Simulation summary

At the r2SCAN level, ZnCr5S8 [I-4m2] shows a Zn–S nearest-neighbor distance of 2.34 Å and a Cr–S nearest-neighbor distance of 2.35 Å. According to r2SCAN, BiSc$_3$(BO$_3$)$_4$ [R32, no. 155] has a B–O nearest-neighbor distance of 1.37 Å, a Sc–O nearest-neighbor distance of 2.08 Å and a Bi–O nearest-neighbor distance of 2.44 Å. At the r²SCAN+U level, Tl$_2$CeBr$_5$ [Pnma, no. 62] shows a Ce–Br nearest-neighbor distance of 2.95 Å and a Tl–Br nearest-neighbor distance of 3.35 Å. According to r²SCAN+U, CaNi$_3$(CO$_3$)$_4$ [R32, no. 155] has a C–O nearest-neighbor distance of 1.28 Å, a Ni–O nearest-neighbor distance of 2.02 Å and a Ca–O nearest-neighbor distance of 2.38 Å. According to r2SCAN, PrSF [P4/nmm] has a Pr–F nearest-neighbor distance of 2.55 Å and a Pr–S nearest-neighbor distance of 2.93 Å. At the r²SCAN+U+rVV10 level, CsNiI3 [P63/mmc] shows a Ni–I nearest-neighbor distance of 2.78 Å and a Cs–I nearest-neighbor distance of 3.99 Å. At the r²SCAN+rVV10 level, ZnIn2Te2Se2 [P1] shows a Zn–Se nearest-neighbor distance of 2.46 Å, an In–Se nearest-neighbor distance of 2.61 Å and a Zn–Te nearest-neighbor distance of 2.65 Å. At the r²SCAN+U level, ZnNiF$_4$ [Cmmm, no. 65] shows a Ni–F nearest-neighbor distance of 2.00 Å and a Zn–F nearest-neighbor distance of 2.02 Å. According to r2SCAN, BaGa4O7 [Pmn21] has a Ga–O nearest-neighbor distance of 1.81 Å and a Ba–O nearest-neighbor distance of 2.65 Å. According to r²SCAN+rVV10, Li$_2$Ba$_2$ThSe$_5$ [C2/m, no. 12] has a Li–Se nearest-neighbor distance of 2.42 Å, a Th–Se nearest-neighbor distance of 2.87 Å and a Ba–Se nearest-neighbor distance of 3.21 Å. At the r2SCAN level, Pt$_2$AlCrO$_8$ [Immm, no. 71] shows an Al–O nearest-neighbor distance of 1.89 Å, a Cr–O nearest-neighbor distance of 1.89 Å and a Pt–O nearest-neighbor distance of 1.97 Å. At the r²SCAN+U level, ZnMn(CO$_3$)$_2$ [R$\bar{3}$, no. 148] shows a C–O nearest-neighbor distance of 1.29 Å, a Zn–O nearest-neighbor distance of 2.11 Å and a Mn–O nearest-neighbor distance of 2.20 Å.